DFT results

ScMoV4 (F-43m) was studied in LDA, where its computed band gap equals 0.0 eV.